{"formula": "the aqueous cleavage of the Sn-O bond of Sn(OH)3-OGa(OH)2(H2O) (a cluster model of an oxide of In, Ga, Zn or Sn, such as IGZO or ITO) by HCl", "case": "3 further explicit waters, etchant at 1 mol/L, its parts already together, a path on which the metal first binds the new group", "xc": "ωB97M-V/C-PCM//B3LYP-D4", "remark": "this method missed its lab check; includes the metal's uptake of water; the metal may hold too few waters; forms with a further bridge, which can be much lower, were left out", "ΔG of the product complex vs. separated reactants (25 °C) [kJ/mol]": -85.0}
{"formula": "Ge-doped zinc-blende Al0.75Sc0.25N (6.25% of cation sites) with 2.08% compensating cation vacancies", "case": "no applied stress, one SQS realization with cell contents Al32Sc12Ge3N48", "xc": "HSE06 on r²SCAN+rVV10 geometries", "remark": "this method missed its lab check", "computed E_gap (counting any defect levels) [eV]": 2.99}
{"formula": "amorphous SiO2 with 4.1 OH per nm²", "case": "bis(ethylcyclopentadienyl)ruthenium adsorbed on a full inhibitor layer of 1,2,4-triazole (bound by triazole + OH* → C2H2N3* + H2O; 3.4 per nm²), less one molecule per cell,, 1.45 nm² cell", "xc": "transition-state theory on r²SCAN+rVV10", "remark": "not checked against measurements; one patch of a glass that a learned potential made; the slab has a lower form; with estimated vibrations", "activation energy for molecular desorption from the Arrhenius equation at 250 °C [eV]": 0.78, "log10(A_des / s⁻¹) for molecular desorption at 250 °C": 18.2, "log10 k_des (k_des in s⁻¹) for desorption of the intact molecule at 150 °C": 8.9, "log10 k_des (k_des in s⁻¹) for desorption of the intact molecule at 250 °C": 10.7, "log10 k_des (k_des in s⁻¹) for desorption of the intact molecule at 350 °C": 11.9}
{"formula": "GaAs", "sg": "F-43m", "case": "ordered alloy with Sb on 1 of 8 As sites, neutral Ga8As7Sb cell of symmetry F-43m", "xc": "RPBE", "mean a-axis lattice parameter in terms of the host cell [Å]": 5.869}
{"formula": "rocksalt-structured AlN with 8.33% of its cation sites taken by B and 8.33% by Lu", "case": "no applied stress, one SQS realization with cell contents Al40B4Lu4N48", "xc": "DFT-LDA", "remark": "not checked against measurements", "unit-cell edge length a [Å]": 4.097}
{"formula": "bare Ru(0001)", "case": "bis(cyclopentadienyl)ruthenium adsorbed on a full inhibitor layer of bis(dimethylamino)dimethylsilane (bound by SiMe2(NMe2)2 → SiC6H17N2* + ½ H2; 1.9 per nm²), less one molecule per cell,, 1.57 nm² cell", "xc": "transition-state theory on rev-vdW-DF2//r²SCAN+rVV10", "remark": "not checked against measurements; it binds more strongly between the inhibitors; rates may be too high at low temperature; with estimated vibrations", "activation energy for molecular desorption from the Arrhenius equation at 250 °C [eV]": 0.79, "log10 k_des (k_des in s⁻¹) for desorption of the intact molecule at 150 °C": 6.8, "log10 k_des (k_des in s⁻¹) for desorption of the intact molecule at 250 °C": 8.7, "log10 k_des (k_des in s⁻¹) for desorption of the intact molecule at 350 °C": 9.9}
{"formula": "amorphous indium gallium zinc oxide with an atomic ratio of In:Ga:Zn = 3:1:2", "case": "Zn atom (neighbours O at 1.93, 2.00 and 2.04 Å; H at 1.67 Å; nearest metal Zn at 2.66 Å; 1.67 Å from the defect) at an O vacancy holding one H (charge +1; as H on metal; the missing O was bonded to 2 In and 2 Zn; nearest metals Zn at 1.9 Å, In at 2.1 Å, In at 2.9 Å, Zn at 3.1 Å and Ga at 3.1 Å)", "xc": "r2SCAN meta-GGA", "remark": "not checked against measurements; a learned potential made the glass; without the cell's charged background, about 0.2 eV higher per unit of positive charge; with the core hole its sign may differ", "initial-state Zn 1s binding energy relative to the average for zinc in the defect-free film [eV]": 0.54, "ΔEB(Zn 1s, initial state) with respect to the same site in the defect-free cell [eV]": 0.42}
{"formula": "Ir(111) with one fcc-bound O atom per four top-layer Ir atoms (2×2 periodicity)", "case": "N atom (bonded to 2 C, and to Ir of the surface) of intact adsorbed pyridine, coverage 0.98 × 10¹⁴ cm⁻²", "xc": "r²SCAN ΔSCF on r²SCAN+rVV10 geometries", "remark": "not checked against measurements; at best metastable, as a reacted form is lower", "core-level N 1s binding-energy shift (relative to N bonded to 2 C in gaseous pyridine, after adding the adsorbate-free surface's work function) [eV]": 0.54, "initial-state part of the N 1s shift (relative to N bonded to 2 C in gaseous pyridine, after adding the adsorbate-free surface's work function) [eV]": 3.48, "final-state (screening) part of the N 1s shift (relative to N bonded to 2 C in gaseous pyridine, after adding the adsorbate-free surface's work function) [eV]": -2.94}
{"formula": "adsorbed CHC on Mo(321)", "xc": "optB88-vdW//rev-vdW-DF2", "remark": "the same calculation in rev-vdW-DF2 missed its lab check", "E_form using CH4 gas and H2 gas as references [eV]": 1.23}
{"formula": "a-SiOCN (11 at.% H, Si40O40N18C10H14 supercell)", "case": "reaction Si-N + NH3 → Si-NH2 + H-N of one molecule with one Si-N bond, at one 1.77 Å bond picked as typical, with the attacked Si bonded to 1 O and 3 N, and the leaving N to 3 Si at angles of 119° and 122° to the bond, in the product", "xc": "r²SCAN+rVV10", "remark": "the glass is a bond-switching model", "Si(attacked)–N(leaving) distance [Å]": 2.71, "distance from the molecule-derived N to the attacked Si site [Å]": 1.72, "d(N_molecule–H_transferred) [Å]": 3.32, "separation between the departing nitrogen and the hydrogen being transferred [Å]": 1.02}
{"formula": "gas-phase dissociative ionization e⁻ + Al(vinyl)Cl2 → Al(vinyl)Cl⁺ + Cl + 2 e⁻", "xc": "CCSD(T)//ωB97X-D3(BJ)", "remark": "not checked against measurements", "thermochemical threshold at 0 K [eV]": 12.13}
{"formula": "process GeCl3(NiPr2)(g) + e⁻ → GeCl3(g) + NiPr2⁺(g, rearranged) + 2e⁻", "xc": "r²SCAN-D4//ωB97X-D3(BJ)", "remark": "not checked against measurements", "thermochemical threshold at 0 K [eV]": 7.94}